Simulation summary

Crystal	Space group	System	Theory	Remark	Highest zone-center phonon [cm⁻¹]
In1 S3 Sb1	C2/m, no. 12	+1% isotropic strain within the (100) plane	HSE06+D3(BJ)	without LO-TO splitting	329
Al5 As2 Sb3	R3m, no. 160	-	DFT (PBEsol)	without LO-TO splitting	360
Fe1 Ga5 Hf1	P4/mmm, no. 123	uniaxial strain ∥ [100]: -3.6%, transverse dimensions constant	DFT (PBEsol)	without LO-TO splitting	342
Cd3 Mg2 S3 Se2	R3m, no. 160	-	r2SCAN meta-GGA	without LO-TO splitting	382
SnGe2Pb2	Cm	-	DFT (PBEsol)	without LO-TO splitting	238
Cd1 Cu2 S2 Si1 Te2	C2, no. 5	-1% [001] uniaxial strain	HSE06 hybrid DFT	without LO-TO splitting	487
Hf1 P2 Sc2	Immm, no. 71	-	HSE06 hybrid DFT	without LO-TO splitting	395
Ge1 Si1 Sn2	P3m1, no. 156	-	GFN1-xTB (tight binding)	without LO-TO splitting	416
Br1 Lu1 Mo1 O4	P-1, no. 2	-1.6% [001] uniaxial strain	DFT (PBEsol)	without LO-TO splitting	946
chalcopyrite CdGeP2	I-42d, no. 122	-0.5% isotropic strain within the (001) plane	PBE0	without LO-TO splitting	398
Bi1 Cs1 F6 Zn1	P312, no. 149	-1.5% biaxial (10-10) strain at constant perpendicular cell length	r2SCAN meta-GGA	without LO-TO splitting	442
AuCd-type MoIr	-	-	HSE06 hybrid DFT	without LO-TO splitting	226
PdCuAl2	P4/mmm	on the lattice of PdCuZn2	rev-vdW-DF2	without LO-TO splitting	340
Be1 S4 Zn3	I-42m, no. 121	-	DFT (PBEsol)	without LO-TO splitting	535
Cu1 O1 Sc2 Zr1	P4/mmm, no. 123	-	HSE06 hybrid DFT	without LO-TO splitting	535
GeGa2O4	Ama2	-1% biaxial strain in the (010) plane	DFT (PBEsol)	without LO-TO splitting	818
Mg2 S1 Te4 Zn3	R3m, no. 160	-	r2SCAN meta-GGA	without LO-TO splitting	361
L10 VIr	-	-	optB88-vdW	without LO-TO splitting	235
TaPdGe2	P4/nmm	-	PET-OMat-S (machine-learned potential)	without LO-TO splitting	241
Ag1 Ga1 Mg2 Te4	I-42m, no. 121	+4.5% [001] uniaxial strain	DFT (PBEsol)	without LO-TO splitting	262
Nb1 Ti1 V4	F-43m, no. 216	-	DFT (PBEsol)	without LO-TO splitting	352
Mg3BN3	P63/m	-	r2SCAN meta-GGA	without LO-TO splitting	1003
Au1 Ga1 Ni2	Fm-3m, no. 225	-	DFT (PBEsol)	without LO-TO splitting	216
Fe4PdPt3	I4/mmm	-	PET-OMat-S (machine-learned potential)	without LO-TO splitting	242
Ca1 Fe2 Si2	I4/mmm, no. 139	-	DFT (PBEsol)	without LO-TO splitting	413
Lu3 Mg1 O1	Pm-3m, no. 221	+2% isotropic strain within the (111) plane	DFT (PBEsol)	without LO-TO splitting	352
Co2 Cu1 Ti3	P4/mmm, no. 123	-	PET-OMat-S (machine-learned potential)	without LO-TO splitting	278
Zn2Cu	P4/nmm	-3.6% biaxial strain in the (001) plane	DFT (PBEsol)	without LO-TO splitting	228
Co1 Ni1 O2	R-3m, no. 166	-	HISS	without LO-TO splitting	819
Y3PdAg2	P-3m1	-	r2SCAN meta-GGA	without LO-TO splitting	153
KSrIrH6	F-43m	-	DFT-LDA	without LO-TO splitting	2041
Al2 In2 N7 Sc3	R-3m, no. 166	-	HSE06 hybrid DFT	without LO-TO splitting	735